DFT results

Crystal  System  Theory  Remark  Desorption energy of the etch product [eV]
clean (-111)-oriented slab of monoclinic HfO2  reaction Hf(tfac)4* + 4 H* (on O) → Hf vacancy holding 4 H + Hf(tfac)4(g) (tfac = trifluoroacetylacetonate) at a top Hf atom (originally bonded to 6 O), 1.31 nm² slab cell  HSE06-D3(BJ)//r2SCAN+rVV10  not checked against measurements; a state may be metastable; crowded by its periodic images  4.70
LaCl3 (10-10) surface  reaction La(acac)3* → La vacancy + La(acac)3(g) at a top La atom (originally bonded to 8 Cl), 1.96 nm² slab cell  ωB97M-V//r2SCAN+rVV10  not checked against measurements  4.89
amorphous HfF4  reaction Hf(HCOO)2* + 2 F* → Hf vacancy + HfF2(HCOO)2(g) at a top Hf atom (originally bonded to 6 F), 1.39 nm² cell  r2SCAN+rVV10  not checked against measurements; one site of one small amorphous model  3.71
fluorinated (-111) surface of monoclinic HfO2 with 18.3 F atoms per nm²  reaction Hf(dmae)* + 3 F* → Hf vacancy + HfF3(dmae)(g) (dmae = 2-dimethylaminoethoxide) at a top Hf atom (originally bonded to already come out onto the surface, 6.3 Å from its site, and has 6 F), reconstructed surface, 1.31 nm² cell  HSE06-D3(BJ)//r2SCAN+rVV10  not checked against measurements; the surface has many rebuilt forms, and lower ones may exist; the surface is metastable, as it has a lower form  3.06
α-AlF3(01-12) decorated with a single added AlF3 unit  reaction Al(Me2amd)3* → Al(Me2amd)3(g) (Me2amd = N,N'-dimethylacetamidinate) at the added Al atom (originally bonded to 5 F), 1.92 nm² slab cell  RPBE//r2SCAN+rVV10  not checked against measurements; a state may be metastable  -0.13
LiF (100) surface  reaction Li(OCH3)* → Li vacancy + Li(OCH3)(g) at a top Li atom (originally bonded to 5 F), 1.18 nm² slab cell  ωB97M-V//r2SCAN+rVV10  not checked against measurements  3.80
amorphous Al2O3 with 7.2 F per nm²  reaction AlBr2* + F* → Al vacancy + AlFBr2(g) at a top Al atom (originally bonded to 2 O and 2 F), 1.11 nm² cell  RPBE//r2SCAN+rVV10  not checked against measurements; a state may be metastable; one patch of a glass that a learned potential made; the surface is metastable, as it has a lower form  1.54
fluorinated (-111) surface of monoclinic ZrO2 with 18.0 F atoms per nm²  reaction Zr(py)* + 4 F* → Zr vacancy + ZrF4(py)(g) (py = pyridine) at a top Zr atom (originally bonded to already come out onto the surface, 6.4 Å from its site, and has 6 F), reconstructed surface, 1.33 nm² cell  r2SCAN+rVV10  not checked against measurements; includes a rearrangement of the surface; the surface has many rebuilt forms, and lower ones may exist; the surface is metastable, as it has a lower form  3.14
GaF3(01-12) slab at its fivefold-coordinated site  reaction Ga* + 3 F* → Ga vacancy + GaF3(g) at a top Ga atom (originally bonded to 5 F), 2.01 nm² slab cell  HSE06-D3(BJ)//r2SCAN+rVV10  not checked against measurements  4.23
LaF3 (0001) surface  reaction La(OCH3)2* + F* → La vacancy + LaF(OCH3)2(g) at a top La atom (originally bonded to 9 F), 1.33 nm² slab cell  ωB97M-V//r2SCAN+rVV10  not checked against measurements  6.76
fluorinated anatase TiO2(101) at an F density of 10.3 per nm²  reaction Ti(hfac)* + 3 F* → Ti vacancy + TiF3(hfac)(g) at a top Ti atom (originally bonded to 4 O and 2 F), 1.16 nm² slab cell  ωB97M-V//r2SCAN+rVV10  not checked against measurements  3.55
fluorinated wurtzite ZnO(10-10), with 11.9 F per nm²  reaction Zn(HCOO)2* → Zn vacancy + Zn(HCOO)2(g) at a top Zn atom (originally bonded to 4 F and 1 O), 1.34 nm² cell  RPBE//r2SCAN+rVV10  not checked against measurements; the surface is metastable, as it has a lower form  0.89